DFT results

PBE0-D3(BJ)/SMD//B3LYP-D4 gives the aqueous cleavage of the Ge-N bond of GeF3-NHGe(OH)3 (a cluster model of the oxidised surface of a nitride of Ge) by water (3 further explicit waters, in pure water, associative path) (remark: this method missed its lab check; in ωB97M-V/SMD it lies below a neighboring minimum, so is no barrier from that side) a ΔG of TS2 vs. separated reactants (H transfer, 25 °C) of -24.5 kJ/mol. r2SCAN-D4/SMD//B3LYP-D4 predicts that the aqueous cleavage of the Si-Ge bond of SiH2(OH)-Ge(SiH3)3 (a cluster model of SiGe) by F⁻ (3 further explicit waters, etchant at 1 mol/L, associative path) (remark: this method missed its lab check; no saddle was found, so a constrained structure stands in for it; in ωB97M-V/SMD it lies below a neighboring minimum, so is no barrier from that side) has a relative free energy of TS2 at 25 °C (Si-Ge cleavage, separated reactants taken as zero) of 12.7 kJ/mol.